Calculated properties

Within r²SCAN+rVV10, the reaction Si-O + H2 → Si-H + H-O of one molecule with one Si-O bond in amorphous carbon-doped silicon oxide (SiCOH) with a methyl/Si molar ratio of one third (represented by Si30C10O55H30) (one typical scissile bond of 1.6 Å in the bare host, first coordination shell of the Si to be attacked: 4 O, of the leaving O: 2 Si subtending 164°) (remark: the glass is a bond-switching model) is found to have a net Bader charge of the silicon atom under attack of 3.28 e and a Bader charge on the leaving O atom of -1.64 e. Within r²SCAN+rVV10, the reaction Si-O + H2 → Si-H + H-O of one molecule with one Si-O bond in amorphous SiO2 with one OH group to six Si (modelled as Si36O75H6) (at one 1.61 Å bond picked as typical, with the attacked Si bonded to 4 O, and the leaving O to 2 Si at an angle of 134° to the bond, at the transition state) (remark: the glass is a bond-switching model) is found to have a net Bader charge of the silicon atom under attack of 3.21 e, a Bader charge on the leaving O atom of -1.54 e, a q_Bader(attacking H of the molecule) of -0.60 e and a Bader charge of the transferred hydrogen of 0.56 e. The reaction Si-O + HCl → Si-Cl + H-O of one molecule with one Si-O bond in carbon-doped oxide (SiCOH) with one CH3 per Si (amorphous Si22C22O33H66 model) (at one 1.64 Å bond picked for a low transition state, with the attacked Si bonded to O at 1.61, O at 1.64, O at 1.64 and C at 1.84 Å, and the leaving O to 2 Si at an angle of 127° to the bond, with the molecule beside it, before it reacts) was studied in r²SCAN+rVV10 (remark: the glass is a bond-switching model), where its net Bader charge of the silicon atom under attack equals 3.15 e, its Bader charge on the leaving O atom equals -1.63 e, its partial charge (Bader) on the molecule's Cl equals -0.41 e and its Bader charge of the transferred hydrogen equals 0.38 e. The reaction Si-O + HF → Si-F + H-O of one molecule with one Si-O bond in densified form of amorphous SiO2 (TS, one representative site with initial d(Si–O) = 1.62 Å and ∠Si–O–Si = 139°, attacked Si neighbors 4 O, leaving O neighbors 2 Si) was studied in r²SCAN+rVV10 (remark: the glass is a bond-switching model; the attacked bond doesn't fully break), where its net Bader charge of the silicon atom under attack equals 3.27 e, its Bader charge on the leaving O atom equals -1.56 e, its partial charge (Bader) on the molecule's F equals -0.82 e and its Bader charge of the transferred hydrogen equals 0.68 e.